[harmonic transition-state theory on RPBE//rev-vdW-DF2] elementary step Cu(CH3NC(CH3)NCH2)* ⟶ Cu* + CH3NC(CH3)NCH2* on Al-terminated θ-phase CuAl2(001) (remark: no saddle, as the path falls straight to the products): log₁₀ of the forward rate constant k_f (s⁻¹) at 200 °C = 7.2, log₁₀ of the forward rate constant k_f (s⁻¹) at 300 °C = 8.0, log₁₀ of the forward rate constant k_f (s⁻¹) at 400 °C = 8.6
[PBEsol + Boltzmann transport with a constant mean free path] NiYSi [Pnma], r2SCAN structure, axes b < a < c (remark: the same calculation in r2SCAN missed its lab check; so anisotropic that a polycrystal's value can lie far from the mean): single-band carrier concentration at 295 K from the absolute value of the mean R_H = 3.03 ×10²² cm⁻³, Hall mobility per nm of mean free path at 295 K = 1.31 cm² V⁻¹ s⁻¹
[harmonic transition-state theory on rev-vdW-DF2] the reaction SiBr2Cl* → SiBrCl* + Br* on Si-terminated C54-TiSi2(111) (remark: this method missed its lab check on barriers): log₁₀ of the forward rate constant k_f (s⁻¹) at 200 °C = 11.2, log₁₀ of the forward rate constant k_f (s⁻¹) at 300 °C = 11.4, log₁₀ of the forward rate constant k_f (s⁻¹) at 400 °C = 11.6, log10 of the reverse rate constant in s⁻¹ at 300 °C, per site at unit coverages = 10.6
[DFT-HSE06] O vacancy close to the interface between SiO2 and the underlying Si3N4, 0.4 Å into the amorphous SiO2 from interface 1, at a site bonded to 2 Si (remark: one site in one model; this method missed its lab check): isotropic HFCC (29Si) of the atom with the largest spin population, charge state +1 = -230.9 MHz
[DFT-r2SCAN] NiSi2 [Fm-3m], free-standing 0.62 nm thick (111) film, 6 atomic layers, both faces Si-terminated and cut 0.78 Å above the next Ni layer, with 8 N atoms/nm² adsorbed in an ordered layer on the top face, 300 K, current along [1-21] (remark: not checked against measurements; the adsorbed layer is unstable against desorbing as molecules; for the clean film: a slightly lower magnetic state may exist): ballistic conductance relative to the clean film along the same crystal direction = 0.864
[HISS] one N atom replacing one O atom in amorphous In-Ga-Zn oxide (In:Ga:Zn atomic ratio 1:4:1), at an O site originally bonded to Ga at 1.88 Å, Ga at 1.89 Å, Ga at 2.00 Å, Fermi level at the conduction band minimum, against ½N2 and ½O2 (remark: a learned potential made the glass; not checked against measurements, and a related check on crystals missed; one site in one model; may include the glass's own relaxation): formation energy of the defect in the -1 charge state = 3.24 eV
[DFT-HSE06] H interstitial near the amorphous HfO2/amorphous In3GaZn2O8 interface, 0.8 Å into the amorphous In3GaZn2O8 from interface 2, bonded to 1 O at charge +1, bonded to 1 In at charge -1, Fermi level at the VBM of amorphous In3GaZn2O8, against H2 molecules (remark: one site in one model; not checked against measurements): formation energy, charge state +1 = -2.96 eV, formation energy, charge state -1 = 4.18 eV
[HSE06 on r²SCAN geometries] glassy InGaZnO4, Zn atom (bonded to 4 O and 1 H; to 5 O without the defect; 1.84 Å from the defect) at an O vacancy holding one H (charge +1; as H on metal; the missing O was bonded to 1 In, 1 Ga and 1 Zn; nearest metals Zn at 2.0 Å, Ga at 2.0 Å, In at 2.5 Å, Ga at 2.7 Å and Ga at 3.1 Å) (remark: such values missed their lab check; a learned potential made the glass): ⁶⁷Zn quadrupole coupling constant (C_Q) = -22.1 MHz